ThW₂O₈ (#164) was studied in r²SCAN, where its electron effective mass equals 1.72 mₑ.